DFT results

C10H24CdCl2N4S2 (P-1) | r2SCAN+rVV10 | mean Bader charge (N) -1.27 e | mean Bader charge (H) 0.14 e | mean Bader charge (Cd) 1.24 e | mean Bader charge (C) 0.15 e | mean Bader charge (S) 0.17 e | mean Bader charge (Cl) -0.73 e
K6CuF12 (R-3) | r2SCAN | mean Bader charge (K) 0.90 e | mean Bader charge (Cu) 1.75 e | mean Bader charge (F) -0.60 e
Rb2CuBr4 (P4/mmm) | r2SCAN+U+rVV10 | mean Bader charge (Rb) 0.85 e | mean Bader charge (Cu) 0.76 e | mean Bader charge (Br) -0.61 e
ordered Ba0.2Sr0.4Ca0.4 (P4/mbm) | r2SCAN | mean Bader charge (Ba) 0.72 e | mean Bader charge (Sr) 0.59 e | mean Bader charge (Ca) -0.95 e
Br5 Cs3 Cu1 (I422) | r2SCAN+U+rVV10 | mean Bader charge (Cs) 0.84 e | mean Bader charge (Cu) 0.80 e | mean Bader charge (Br) -0.67 e
Bi5 Ga1 Pd4 (C2/m) | r2SCAN | mean Bader charge (Pd) -0.52 e | mean Bader charge (Ga) 0.53 e | mean Bader charge (Bi) 0.31 e
ordered Sn0.5Ge0.5Se (P21/m) | r2SCAN+rVV10 | mean Bader charge (Sn) 0.91 e | mean Bader charge (Ge) 0.71 e | mean Bader charge (Se) -0.81 e
Ag2 Cu9 Y1 (R-3m) | r2SCAN | mean Bader charge (Y) 1.75 e | mean Bader charge (Cu) -0.18 e | mean Bader charge (Ag) -0.07 e
Ga1 Na2 P2 Rb1 (Ibam) | r2SCAN+rVV10 | mean Bader charge (Rb) 0.73 e | mean Bader charge (Na) 0.82 e | mean Bader charge (Ga) 0.69 e | mean Bader charge (P) -1.53 e
Ni4 Pd1 Ta1 (F-43m) | r2SCAN | mean Bader charge (Ta) 1.54 e | mean Bader charge (Ni) -0.26 e | mean Bader charge (Pd) -0.51 e
Ti2Pt9Al (P4/mmm) | r2SCAN | mean Bader charge (Ti) 1.70 e | mean Bader charge (Pt) -0.61 e | mean Bader charge (Al) 2.10 e
Ba4 O10 Ru3 (I4/mmm) | r2SCAN | mean Bader charge (Ba) 1.57 e | mean Bader charge (Ru) 1.81 e | mean Bader charge (O) -1.17 e
Cs1 F4 Mn1 (P4/n) | r2SCAN+U | mean Bader charge (Cs) 0.94 e | mean Bader charge (Mn) 2.04 e | mean Bader charge (F) -0.75 e
Ga1 Ge3 Ir4 Y2 (P-4m2) | r2SCAN | mean Bader charge (Y) 1.84 e | mean Bader charge (Ir) -1.26 e | mean Bader charge (Ga) 0.51 e | mean Bader charge (Ge) 0.27 e
Ba2HgO2At2 (C2/m) | r2SCAN+rVV10 | mean Bader charge (Ba) 1.52 e | mean Bader charge (Hg) 0.76 e | mean Bader charge (O) -1.21 e | mean Bader charge (At) -0.69 e
F1 K1 Nb2 O6 Sr1 (Immm) | r2SCAN | mean Bader charge (K) 0.89 e | mean Bader charge (Sr) 1.68 e | mean Bader charge (Nb) 2.83 e | mean Bader charge (O) -1.23 e | mean Bader charge (F) -0.86 e